DFT results

We ran r2SCAN on LiRh2In (space group Fm-3m) and found that its D_calc is 9.22 g/cm^3, its cohesive energy is 4.06 eV atom⁻¹ and its electronic density of states at the Fermi level N(E_F) is 0.51 per eV per atom.